LAK run on hexagonal Ti2Se (No. 194) finished: density of states within about 0.2 eV of the Fermi energy = 0.665 states/eV per atom
LAK run on tetragonal AgGaAl5 (No. 123) (remark: doubtful) finished: density of states within about 0.2 eV of the Fermi energy = 0.368 states/eV per atom
optB88-vdW run on tetragonal InZn5 (No. 123) finished: density of states within about 0.2 eV of the Fermi energy = 0.318 states/eV per atom
GGA-PBEsol run on Au3Ag3Sn2 (P-6m2) finished: density of states within about 0.2 eV of the Fermi energy = 0.272 states/eV per atom
LDA run on tetragonal CoNi2 (No. 139), -0.5% (001) biaxial strain finished: density of states within about 0.2 eV of the Fermi energy = 1.004 states/eV per atom, avg. Fermi velocity vF = 3.397 10⁵ m/s, spin polarisation near the Fermi level = -69.34 %, largest local magnetic moment (spin contribution) = 1.772 Bohr magnetons
WC run on trigonal La2YO3 (No. 164), -1.2% (0001) biaxial strain finished: density of states within about 0.2 eV of the Fermi energy = 0.477 states/eV per atom
r²SCAN+rVV10 run on Y4RuAg3 (P4/mmm) finished: density of states within about 0.2 eV of the Fermi energy = 0.682 states/eV per atom
WC run on trigonal SrYZn2Ga2 (No. 164) finished: density of states within about 0.2 eV of the Fermi energy = 0.413 states/eV per atom
PBEsol+D3(BJ) run on tetragonal BaZn3 (No. 123) finished: density of states within about 0.2 eV of the Fermi energy = 0.586 states/eV per atom
AM05 run on LaPd (Cmcm) finished: density of states within about 0.2 eV of the Fermi energy = 0.753 states/eV per atom, avg. Fermi velocity vF = 4.911 10⁵ m/s
LDA run on AuZnIn2 (P63/mmc) finished: density of states within about 0.2 eV of the Fermi energy = 0.353 states/eV per atom
AM05 run on BaCa4Cd (P4/mmm) finished: density of states within about 0.2 eV of the Fermi energy = 1.067 states/eV per atom, GH = 10.18 GPa, VRH Young's modulus = 26.87 GPa, S-wave velocity of the polycrystalline material = 1.829 km/s, elastic-constant Debye temperature TD = 182.5 K
HISS run on rhombohedral Ti3Cr2 (No. 166), lattice parameters set to Ti3Mo2 values finished: density of states within about 0.2 eV of the Fermi energy = 0.299 states/eV per atom
GGA-PBEsol run on tetragonal YCuZn5 (No. 123) finished: density of states within about 0.2 eV of the Fermi energy = 0.502 states/eV per atom
r²SCAN run on A15 Cr3Si, -3.6% (110) biaxial strain, out-of-plane dimension fixed finished: density of states within about 0.2 eV of the Fermi energy = 0.587 states/eV per atom, energy difference ΔE with respect to the unstrained lattice = 64.62 meV atom⁻¹, average in-plane stress (tensile positive) = -27.94 GPa
revTPSS run on monoclinic V2Al3 (No. 12), uniaxially strained by -2% along [001] finished: density of states within about 0.2 eV of the Fermi energy = 0.387 states/eV per atom
GGA-PBEsol run on tetragonal Y2PdAg (No. 123), -1% (110) biaxial strain (remark: doubtful) finished: density of states within about 0.2 eV of the Fermi energy = 0.780 states/eV per atom, avg. Fermi velocity vF = 4.665 10⁵ m/s
r²SCAN run on orthorhombic Y2AlSi2 (No. 71), +1% (001) biaxial strain finished: density of states within about 0.2 eV of the Fermi energy = 0.462 states/eV per atom, energy difference ΔE with respect to the unstrained lattice = 2.261 meV atom⁻¹, average in-plane stress (tensile positive) = 1.751 GPa
GGA-PBEsol run on rhombohedral Sc2InS (No. 160) finished: density of states within about 0.2 eV of the Fermi energy = 0.541 states/eV per atom, GH = 47.18 GPa, VRH Young's modulus = 118.5 GPa, elastic stiffness constant C11 = 133.7 GPa, elastic stiffness constant C12 = 44.26 GPa, elastic stiffness constant C13 = 56.44 GPa
r²SCAN run on NiZn2Al6 (P-62m) finished: density of states within about 0.2 eV of the Fermi energy = 0.283 states/eV per atom
SCAN run on CoAuNi (I4mm) finished: density of states within about 0.2 eV of the Fermi energy = 0.747 states/eV per atom, avg. Fermi velocity vF = 3.619 10⁵ m/s, spin polarisation near the Fermi level = -65.57 %, largest local magnetic moment (spin contribution) = 1.928 Bohr magnetons
MGGAC run on orthorhombic La2MnCoSi6 (No. 38), -2.25% (001) biaxial strain, out-of-plane dimension fixed finished: density of states within about 0.2 eV of the Fermi energy = 0.405 states/eV per atom
GGA-PBEsol run on alpha-Sr2CrO4 finished: density of states within about 0.2 eV of the Fermi energy = 0.384 states/eV per atom, spin polarisation near the Fermi level = 90.25 %, largest local magnetic moment (spin contribution) = 1.588 Bohr magnetons
HSEsol run on tetragonal V2FePd5 (No. 139), lattice parameters set to Co2FePd5 values (remark: doubtful: the run may have ended in a false, metastable or unconverged electronic or spin state) finished: density of states within about 0.2 eV of the Fermi energy = 0.534 states/eV per atom, spin polarisation near the Fermi level = -16.60 %
GGA-PBEsol run on cubic Mn2OsSn (No. 216), lattice parameters set to Mn2FeSn values (remark: doubtful) finished: density of states within about 0.2 eV of the Fermi energy = 0.421 states/eV per atom, avg. Fermi velocity vF = 2.616 10⁵ m/s, spin polarisation near the Fermi level = 86.79 %, largest local magnetic moment (spin contribution) = 2.717 Bohr magnetons
r²SCAN+SOC run on cubic Ti7Ge (No. 200) finished: density of states within about 0.2 eV of the Fermi energy = 1.492 states/eV per atom
r²SCAN run on TaN (Pm-3m) finished: density of states within about 0.2 eV of the Fermi energy = 0.708 states/eV per atom
GGA-PBEsol run on hexagonal In2CoSn (No. 194) finished: density of states within about 0.2 eV of the Fermi energy = 0.729 states/eV per atom, spin polarisation near the Fermi level = -4.38 %, largest local magnetic moment (spin contribution) = 0.656 Bohr magnetons
r²SCAN run on tetragonal AuAg2In (No. 139) finished: density of states within about 0.2 eV of the Fermi energy = 0.275 states/eV per atom, avg. Fermi velocity vF = 12.02 10⁵ m/s, orientationally averaged unscreened plasma frequency = 8.229 eV, intraband plasma energy for polarisation parallel to the basal plane = 8.632 eV, c-axis Drude plasma frequency = 7.357 eV, directionally averaged resistivity–mean free path product = 10.20 10⁻¹⁶ Ω m²
HSE run on Au2Cu3 (I4/mmm), at 6 GPa finished: density of states within about 0.2 eV of the Fermi energy = 0.222 states/eV per atom
r²SCAN run on orthorhombic YPd (No. 63) finished: density of states within about 0.2 eV of the Fermi energy = 0.662 states/eV per atom, avg. Fermi velocity vF = 4.844 10⁵ m/s
OFR2 run on orthorhombic ZrNbWPd (No. 71), uniaxially strained by +1% along [010] finished: density of states within about 0.2 eV of the Fermi energy = 0.827 states/eV per atom